Simulation summary

r2SCAN predicts that amorphous Si45Al35La20 oxide (remark: a learned potential made the glass) has a formation energy of -3.163 eV atom⁻¹.